Simulation summary

[DFT (PBEsol)] GaAlO₃ (No. 148), (0001) surface, 4.4 Å thick layer: surface energy = 1.21 J/m2
[DFT (PBEsol)] InGa₃As₂Sb₂ (No. 156), (112̄0) surface, 6.4 Å thick layer (remark: doubtful: it includes the strain energy of another functional's geometry): surface energy = 0.47 J/m2
[DFT (PBEsol)] CoNiGeSi (P21/m), (001) surface, 17.5 Å film: surface energy = 1.93 J/m2
[DFT-LDA] Ti₂HfCN₂ (No. 139), (110) surface, 8.9 Å thick layer (remark: doubtful: it includes the strain energy of another functional's geometry): surface energy = 1.58 J/m2
[PET-OMat-S (machine-learned potential)] TaNbC₂ (No. 187), (112̄0) surface, 9.1 Å thick layer: surface energy = 2.26 J/m2
[DFT (PBE)] MnCoSeTe (No. 156), (112̄0) surface, 8.0 Å thick layer (remark: doubtful): surface energy = 0.34 J/m2
[DFT (PBE)] hcp Ni (P63/mmc), (0001) surface, 16.3 Å film: surface energy = 1.83 J/m2; vs expt.: Ni (Fm-3m): mean surface energy 1.9 J/m² (at high temperature, weighted wire creep)
[DFT (PBE)] stannite Cu2CdGeSe4 (I-42m), (100) surface, 8.6 Å film (remark: doubtful: it includes the strain energy of another functional's geometry): surface energy = 0.69 J/m2
[PET-MAD-S 1.6 (machine-learned potential)] Ga₃AsSb₂ (No. 44), (100) surface, 8.4 Å thick layer: surface energy = 0.57 J/m2
[DFT-LDA] SnGeTe₂ (No. 123), (110) surface, 6.1 Å thick layer (remark: doubtful: it includes the strain energy of another functional's geometry): surface energy = 0.29 J/m2
[PW91] TiPtSi (Pnma), (010) surface, 5.7 Å film (remark: doubtful: it includes the strain energy of another functional's geometry): surface energy = 2.17 J/m2
[PBE+D3(BJ)] In2SeS (Pmn21), (100) surface, 8.2 Å film (remark: doubtful: it includes the strain energy of another functional's geometry): surface energy = 0.60 J/m2
[PET-MAD-S 1.6 (machine-learned potential)] Ga5PAs2Sb2 (Imm2), (100) surface, 8.3 Å film: surface energy = 0.61 J/m2
[DFT (PBE)] Pb₂SnS₂Se (No. 156), (112̄0) surface, 4.3 Å thick layer: surface energy = 0.14 J/m2
[DFT (PBE)] Pd (Fm-3m), (111) surface, 11.2 Å film (remark: doubtful: it includes the strain energy of another functional's geometry): surface energy = 1.33 J/m2; vs expt.: Pd (fcc, Fm-3m): mean surface energy 2.1 J/m²
[MACE-MPA-0 (machine-learned potential)] tantala (No. 65), (010) surface, 13.0 Å thick layer: surface energy = 0.69 J/m2
[DFT (PBEsol)] CuBiOTe (No. 129), (100) surface, 6.0 Å thick layer: surface energy = 0.49 J/m2
[RPBE] lithium arsenide (No. 221), (111) surface, 6.8 Å thick layer (remark: doubtful: it includes the strain energy of another functional's geometry): surface energy = 0.37 J/m2
[PET-OMat-S (machine-learned potential)] ZrFePdSi₂ (No. 119), (100) surface, 7.7 Å thick layer: surface energy = 1.91 J/m2
[DFT (PBE)] TiCrN2 (P4/mmm), (110) surface, 8.4 Å film: surface energy = 1.13 J/m2
[DFT-LDA] MgZnO2 (P4/mmm), (110) surface, 4.2 Å film (remark: doubtful: it includes the strain energy of another functional's geometry): surface energy = 1.07 J/m2
[DFT (PBEsol)] ScZr₂C₃ (No. 139), (001) surface, 20.8 Å thick layer (remark: doubtful: it includes the strain energy of another functional's geometry): surface energy = 1.87 J/m2
[DFT (PBE)] B2 CoGa (Pm-3m), (110) surface, 8.1 Å film: surface energy = 1.44 J/m2
[SevenNet-0 (machine-learned potential)] In₃Al₂PAs₄ (No. 160), (112̄0) surface, 4.2 Å thick layer: surface energy = 0.37 J/m2
[PET-MAD-S 1.6 (machine-learned potential)] monoclinic copper(II) fluoride (No. 14), (010) surface, 11.6 Å thick layer: surface energy = 0.82 J/m2
[PET-OMAD-S (machine-learned potential)] Hg₂Zn₂Se₂TeS (No. 160), (112̄0) surface, 10.7 Å thick layer: surface energy = 0.18 J/m2
[DFT (PBEsol)] Ni₂CuZn (No. 225), (110) surface, 8.0 Å thick layer: surface energy = 1.96 J/m2
[MACE-MPA-0 (machine-learned potential)] zincblende aluminum antimonide, (110) surface, 13.1 Å thick layer: surface energy = 0.53 J/m2
[PBE+D3(BJ)] GaAlSb₂ (No. 160), (112̄0) surface, 8.7 Å thick layer (remark: doubtful: it includes the strain energy of another functional's geometry): surface energy = 0.70 J/m2
[DFT (PBEsol)] HfZrC₂ (No. 166), (101̄0) surface, 4.7 Å thick layer: surface energy = 4.22 J/m2
[MACE-MPA-0 (machine-learned potential)] vanadium nitride (No. 216), (110) surface, 7.7 Å thick layer: surface energy = 1.18 J/m2
[DFT (PBE)] NaSn₂As₂ (No. 166), (112̄0) surface, 4.1 Å thick layer: surface energy = 0.46 J/m2